DFT results

[HSE12s] trigonal titanium nitride Ti2N [P-3m1], lattice fixed to that of Hf2N: computed bandgap = 0.00 eV
[LDA (VWN)] monoclinic calcium thallium iodide CaTl2I4 [C2/m], at p = 3 GPa: computed bandgap = 2.22 eV
[HSE06] Zn3Si5 [R-3m]: computed bandgap = 0.00 eV
[DSH] tetragonal Ga2NP [P-4m2]: computed bandgap = 1.51 eV